Task: estimate the GGA-PBEsol result for TiCrC (R3m) (on the lattice of TiTaC).
Answer: average distance from each atom to its closest neighbor 2.054 Å and mean distance between the chromium site and the 3 closest atoms 2.005 Å

Q: What does MACE-MPA-0 (machine-learned potential) give for AlGa2GdO6 (Cm, No. 8) (remark: without LO-TO splitting)?
A: The highest Γ-point phonon frequency is 681 1/cm.

Q: What does LDA give for BaTiN2 (P-6m2) (remark: doubtful)?
A: The total magnetic moment per atom is 0.11 μB per atom.

Q: What does HSE give for ZnGe2HfO5 (P3m1, No. 156) (remark: doubtful: the step to a band edge, which was taken from another method's bands, may not hold here)?
A: The theoretical energy gap is 1.45 eV.

Q: What does MACE-MPA-0 (machine-learned potential) give for PdHg3Mn4 (Im-3m, No. 229)?
A: The G_VRH is 26.38 GPa, the polycrystalline Young's modulus (Hill) is 72.55 GPa, the largest normal-mode wavenumber at the simulation cell's Brillouin-zone center is 196.5 1/cm and the Poisson's ratio (Hill) is 0.375.

Q: What does GGA-PBE give for Ni6Ca2P5 (I4/mmm, No. 139) (+3% [001] uniaxial strain)?
A: The N(E) within ~0.4 eV of EF is 0.581 states/eV per atom.

Q: What does LAK give for GaIn4N3As2 (R3m, No. 160)?
A: The volume is 20.1 Å³/atom.

Q: What does GGA-PBEsol give for Pb2SSe (R-3m)?
A: The heat of formation is -0.54 eV atom⁻¹.

Task: estimate the GGA-PBEsol result for ordered In0.25Ga0.25Al0.5N (Cm, No. 8).
Answer: minimum distance from Al to its nearest neighbors 1.871 Å and maximum first-shell bond length around aluminum 1.976 Å

Q: What does SevenNet-l3i5 (machine-learned potential) give for Ti2NbHfO8 (Cmmm, No. 65)?
A: The compression modulus is 204 GPa.

Task: estimate the PET-OMat-S (machine-learned potential) result for Ge2Ga2Te5 (P-3m1, No. 164) (remark: doubtful: it includes the strain energy of another functional's geometry).
Answer: heat of formation -0.13 eV atom⁻¹

Q: What does r²SCAN give for ordered Cs0.5Rb0.5SrCl3 (Amm2, No. 38)?
A: The volume is 33.3 Å³/atom.